DFT results

tetragonal Ge2 Ir1 Si1 Sr1 (I4mm, #107), 193Ir Mössbauer parameters / r2SCAN meta-GGA / Ir Mössbauer isomer shift with respect to iridium metal: 0.39 mm/s
IrPtBi4 (P2/m), 193Ir Mössbauer spectrum / r2SCAN+rVV10 / Ir Mössbauer isomer shift with respect to iridium metal: 0.17 mm/s
La3MgIr (P-1), 193Ir Mössbauer spectrum / r2SCAN meta-GGA / Ir Mössbauer isomer shift with respect to iridium metal: 2.96 mm/s
orthorhombic Ir2 Mg1 O6 Pd1 (Cmmm, #65), 193Ir Mössbauer parameters / r2SCAN meta-GGA / Ir Mössbauer isomer shift with respect to iridium metal: -0.87 mm/s
monoclinic Ca3 Co1 Ir1 O6 (C2/c, #15), 193Ir Mössbauer parameters / r2SCAN meta-GGA / Ir Mössbauer isomer shift with respect to iridium metal: -0.74 mm/s
orthorhombic Ir1 Sm3 (Pnma, #62), 193Ir Mössbauer parameters / r2SCAN meta-GGA / Ir Mössbauer isomer shift with respect to iridium metal: 2.69 mm/s
AuIr(SO4)2 (C2/m), 193Ir Mössbauer spectrum / r2SCAN meta-GGA / Ir Mössbauer isomer shift with respect to iridium metal: -2.91 mm/s
orthorhombic Fe2 Ir1 Ni1 (Pmmm, #47), 193Ir Mössbauer parameters / r2SCAN meta-GGA / Ir Mössbauer isomer shift with respect to iridium metal: 0.71 mm/s